DFT results

We ran DFT-r2SCAN on C15 ScIr2 in Fd-3m, #227 and found that its bulk modulus is 236 GPa.

When the (10-1) surface of HfNb2C2 in C2/c, #15 is calculated with DFT-r2SCAN, the work function is 4.02 eV.

We ran r2SCAN+rVV10 on AsSe2 in P21, #4 and found that its volume is 25.6 Å³ per atom.

When Sr5Bi2Se2S6 in P-3m1, #164 is calculated with r2SCAN+rVV10, the bulk modulus is 44 GPa.